rhombohedral Hf2ZrC2(01-18) surface (R-3m, No. 166) | r2SCAN | work function: 3.35 eV
CdI2-type palladium ditelluride(0001) surface | r2SCAN+rVV10 | work function: 4.88 eV
Hf2AuAl3 (R-3m), (02-21) surface | r2SCAN | work function: 4.11 eV
orthorhombic TiCu3(100) surface (Pmmn, No. 59) | r2SCAN | work function: 4.64 eV
orthorhombic InTe2(001) surface (Cmcm, No. 63) | r2SCAN | work function: 4.36 eV
orthorhombic Ti3SiO(010) surface (Cmcm, No. 63) | r2SCAN | work function: 3.76 eV
orthorhombic Nb7B4C4(001) surface (Immm, No. 71) | r2SCAN | work function: 3.15 eV
orthorhombic La3Mg7Tl4(012) surface (Immm, No. 71) | r2SCAN | work function: 3.36 eV
monoclinic Ca4Cu(10-1) surface (C2/m, No. 12) | r2SCAN | work function: 2.81 eV
cubic BaNbO3(211) surface | r2SCAN | work function: 2.55 eV
Ca3Cu4Si4 (Immm), (010) surface | r2SCAN | work function: 3.92 eV
PaIr3 (Pm-3m), (211) surface | r2SCAN | work function: 4.11 eV
SrIrIn5 (P4/mmm), (101) surface | r2SCAN | work function: 2.98 eV
orthorhombic Sc2Pt(201) surface (Pnma, No. 62) | r2SCAN | work function: 3.08 eV
Th3In2C (Cmmm), (041) surface | r2SCAN | work function: 3.15 eV
Y2Ni (Pnma), (112) surface, no spin | r2SCAN | work function: 3.29 eV